Calculated properties

Ti2CN (space group I41/amd, No. 141), Os interstitial defect (Os_i), an ordered alloy by r2SCAN → QTAIM atomic charge q(Os) 0.16 e, μ(Os) 0 μB, V_rel 26.3 Å^3, shortest osmium-nitrogen distance 1.92 Å, shortest osmium-carbon distance 1.92 Å, shortest osmium-titanium distance 2.10 Å
zircon-type ZrSiO4, P-for-Si substitution (P_Si), net spin 1 μB at charge -2 and 0 μB at charge -3, in a metastable form at charge -2 by HSE06 (remark: it has rearranged away from the named sites; one charge is never the lowest (negative U); such energies were too low in their lab check) → E_opt (vertical), electron photoionization to the conduction band from charge -3 2.92 eV, classical (Franck-Condon) emission energy for radiative hole capture at charge -3 3.54 eV
the aqueous cleavage of the Si-F bond of Si(OH)F2-F by water (helped by HF), 3 further explicit waters, etchant at 1 mol/L, associative path by r2SCAN-D4/SMD//B3LYP-D4 (remark: this method missed its lab check) → reactant-complex free energy at 25 °C, referenced to the free reactants 15.8 kJ mol⁻¹, G_rel of the 1st TS (forming Si–O bond, 25 °C, zero at separated reactants) 27.2 kJ mol⁻¹
clean Cu(111), N atom (in C4H12N2Ti; bonded to 2 C and Ti; one of 2 alike) of the adsorbed product of the step Ti(NMe2)3* → Ti(NMe2)2* + NMe2* (earlier: Ti(NMe2)4 dissociates at its bond to NMe2), coverage 1.14 per nm² by r2SCAN on r2SCAN+rVV10 geometries (remark: the product may have lower forms) → Q_Bader of N (ground state) -1.24 e, spread of the N 1s initial-state shifts across like atoms (highest minus lowest) 0.10 eV
monoclinic ZrO2, Ca-N pair (Ca_Zr–N_O), charge +2, spin 1/2, on the O site with 3 Zr at a mean 2.09 Å, about C1 symmetry, nucleus: Zr with 7 O at 2.04 to 2.32 Å, 3.12 Å from the atom with the most spin by DD-PBE0 on HSE06 geometries → ⁹¹Zr nuclear quadrupole coupling constant (NQCC) -37.3 MHz, net spin within the atom's Voronoi cell 0.010 electrons
C2H5 adsorbed on Si-terminated HfSi(210) (axes b < c < a) by r2SCAN+rVV10//rev-vdW-DF2 (remark: the same calculation in rev-vdW-DF2 missed its lab check) → energy of formation from CH4(g) and H2(g) 1.25 eV
CH3 adsorbed on Rh(211) precovered with 1.7 (EtCp) per nm², 1.78 nm² cell by optB88-vdW//rev-vdW-DF2 (remark: the same calculation in rev-vdW-DF2 missed its lab check on clean surfaces) → adsorption energy E_ads (negative = bound) -2.32 eV
carbon interstitial (C_i) in the vicinity of the Al2O3–4H-SiC(0001) interface, 1.1 Å into the amorphous Al2O3 from interface 1, the Si face, (0001), of 4H-SiC against Al2O3, bonded to 1 Al + 2 O at charge +2, bonded to 3 Al + 1 O at charge -2, Fermi level at the VBM of 4H-SiC, against graphite by HSE06 (remark: one site in one model; includes a wider rearrangement of the stack; the defect moves or rebonds away from this site; not converged with the cell's size; its depth differs with its charge; not checked against measurements) → formation energy of the defect with charge q = -2 8.62 eV
Nd/Al co-doped BaTiO3 perovskite (4 Nd replacing Ba and 4 Al replacing Ti per 8 f.u.), one quasi-random cell, stress-free, space group Cc, pseudocubic axes a ≤ b ≤ c by LDA (remark: not checked against measurements) → lattice parameter along the a axis 3.831 Å, b lattice parameter 3.831 Å, unit-cell edge length c 3.839 Å, formula-unit volume 56.35 Å^3, average inter-octahedral bond angle at the shared anions 169.8 degrees, maximum angular distortion of the unit cell from 90° 0.2 degrees
2H-MoTe2 (space group P63/mmc, No. 194), K-for-Mo substitution (K_Mo) by r2SCAN+rVV10 with HSE06 band edges (remark: a charge may not be stable) → (+/0) thermodynamic transition level above the valence band edge 0.12 eV, donor ionization energy (+/0) 1.07 eV, acceptor ionization energy (0/−) 0.35 eV, (0/−) thermodynamic transition level below the conduction band edge 0.84 eV
Ta2O5 (amorphous, 4.7 surface OH per nm²), C atom (in C5H16NSi, which has no bond to the surface; bonded to 3 H and N; C-N 1.48 Å) of reacted SiMe3(NMe2) (turned into C5H16NSi (with H from the slab, with no bond to the surface)), coverage 0.79 per nm² by HSE06 ΔSCF on r2SCAN+rVV10 geometries (remark: not checked against measurements; one small patch, and a learned potential made the glass; the surface is metastable, as it has a lower form; other products may be lower) → EB(C 1s) − EB(C 1s of C bonded to 3 H and one N in SiMe3(NMe2) gas) 0.84 eV
clean Ni(111), ordered monolayer of the phosphonic acid C12H27O3P (R-PO(OH)2 → RPO3H* + ½ H2, R = dodecyl), 3.85 molecules per nm², 1 per cell by optB88-vdW on rev-vdW-DF2 geometries (remark: not checked against measurements; uncertain by about 0.2 μB) → adsorption-induced change in the spin magnetic moment of the ferromagnetic slab 0.2 μB per molecule
Ge(110) whose top Ge atoms each carry one H, after 8.8 O per nm² have adsorbed, reaction O(g) → O(surface), 1.36 nm² cell by HSE06//r2SCAN+rVV10 (remark: r2SCAN+rVV10 missed its lab check on metals) → ΔEr averaged over coverage from 0 to this value -5.35 eV
gaseous Hf(OEt)3, name: triethoxohafnium by G0W0@ωB97X-D3(BJ)//ωB97X-D3(BJ) (remark: not checked against measurements) → IE of occupied level 1, numbered from the top with degenerate levels merged 6.1 eV, IE of occupied level 2, numbered from the top with degenerate levels merged 10.0 eV, IE of occupied level 3, numbered from the top with degenerate levels merged 10.2 eV, IE of occupied level 4, numbered from the top with degenerate levels merged 10.6 eV, IE of occupied level 5, numbered from the top with degenerate levels merged 10.6 eV, IE of occupied level 6, numbered from the top with degenerate levels merged 13.3 eV
amorphous InGaZnO_x (In/Ga/Zn molar ratio 3/2/1), O atom (bonded to 2 In and 2 Ga; to 2 In and 1 Ga without the defect; 2.50 Å from the defect) at an O vacancy holding one H (charge -1; as H on metal; the missing O was bonded to 1 In, 1 Ga and 1 Zn; nearest metals In at 1.9 Å, Ga at 2.0 Å, Zn at 2.4 Å, In at 2.5 Å and Ga at 3.0 Å) by HSE06 on r2SCAN geometries (remark: such values missed their lab check; a learned potential made the glass; it may ionize in a larger cell; metals trap two of the electrons, and in HSE06 such forms are almost never as stable as charge +1; includes a lasting rearrangement of the glass) → ¹⁷O NMR quadrupolar coupling parameter C_Q -1.88 MHz
clean TiO2 anatase (101), ordered monolayer of the carboxylic acid C7H5F9O2 (R-COOH → RCOO* + H*, R = 1H,1H,2H,2H-perfluorohexyl, H* on a surface anion), 2.07 molecules per nm², 2 per cell by optB88-vdW on rev-vdW-DF2 geometries (remark: not checked against measurements) → grafting energy per molecule from the vapour onto the ungrafted surface (favourable when negative) -2.11 eV
a-GaZnO (Ga:Zn = 5:1), Ga atom (bonded to 4 O at 1.82 to 1.89 Å), defect-free, quenched sample 6 by r2SCAN (remark: such values missed their lab check; a learned potential made the glass; the sign means little, as η is near 1) → gallium-71 quadrupolar coupling C_Q -14.1 MHz, EFG asymmetry parameter η 0.92
Ru(0001)-(2×2) with 0.25 ML of O in hcp sites, C atom (in C2H5; bonded to 3 H and C) of reacted ZnEt2 (split into C2H5Zn (on Ru) and C2H5 (on Ru)), coverage 0.57 per nm² by PBEsol ΔSCF on r2SCAN+rVV10 geometries (remark: its lab check passed, but had no case like this; other products may be lower) → BE(C 1s) relative to the Fermi edge with single-line experimental calibration 284.35 eV
the aqueous cleavage of the Ge-Ge bond of GeH2(GeH3)-GeH3 (a cluster model of germanium) by F⁻, no further explicit waters, etchant at 1 mol/L, direct path with no adduct by LC-ωPBE-D3(BJ)/SMD//B3LYP-D4 (remark: this method missed its lab check; the change with temperature is unreliable; rough, as its top isn't a saddle; with so few waters the barrier may be far off; ωB97M-V's barriers for Ge and SiGe are far above those from measured etch rates) → decadic logarithm of the Eyring–Polanyi rate per bond in s⁻¹ at 80 °C with etchant at 1 mol dm⁻³ -0.2
phosphorus substituted on an Si site at the coincidence interface of Pnma NiSi(010) with bilayer graphene, substituting for Si 1.4 Å from the interface plane, one solute atom per 1.13 nm², matched at 4:21 surface cells, rotated by 12.6°, graphene strained by 2.4% and 1% by r2SCAN+rVV10 (remark: not checked against measurements; an idealized interface, with no sites tried inside the graphene) → ΔE_seg from a substitutional site in bulk NiSi (negative = attractive) -0.51 eV
insertion channel of the gas-phase SiHCl + SiF4 reaction leading to SiHClFSiF3 by transition-state theory with Eckart tunneling on ωB97M-V//ωB97X-D3(BJ) (remark: this method missed its lab check on rates; may be far slower at low pressure) → log10 of the bimolecular rate constant in cm³/(molecule·s) at 100 °C (high-pressure limit) -19.0, log10 of the bimolecular rate constant in cm³/(molecule·s) at 200 °C (high-pressure limit) -17.9, log10 of the bimolecular rate constant in cm³/(molecule·s) at 300 °C (high-pressure limit) -17.1, log10 of the bimolecular rate constant in cm³/(molecule·s) at 400 °C (high-pressure limit) -16.5
otherwise clean Al0.5Ga0.5N(10-10) surface, reaction CH3* + H* → CH4(g) (recombinative desorption) at two bonded surface atoms (Ga-CH3 and N-H), 1.27 nm² cell by HSE06-D3(BJ)//r2SCAN+rVV10 (remark: not checked against measurements; one random arrangement of the alloy) → reaction energy to the separated products 1.72 eV, surface reaction energy excluding product desorption 1.40 eV, energy cost of desorbing the gaseous product from the surface 0.31 eV
SiH3Cl* → SiH3* + Cl* step on Si-terminated Mo3Si(110) at a N(CH3)2 precoverage of 3.7 nm⁻², 1.35 nm² cell by harmonic transition-state theory on rev-vdW-DF2 (remark: this method missed its lab check on clean surfaces' barriers; the layer rearranges into a higher form than its reference, and a lower one may exist; the search may have missed a lower arrangement of the layer) → log10 of the reverse rate constant in s⁻¹ at 300 °C, per site at unit coverages 11.0, log10 of the reactive sticking coefficient at 300 °C, neglecting site blocking by the layer 0.0
the aqueous half-reaction [GeF2(OH)4]²⁻ + 2 H⁺ + 2 e⁻ ⇌ [GeOF2]²⁻ + 3 H2O by ωB97M-V/SMD//B3LYP-D4 with 12 explicit outer waters (remark: the method's mean absolute error on like measurements is 0.19 V) → standard-state reduction potential referenced to SHE -0.40 V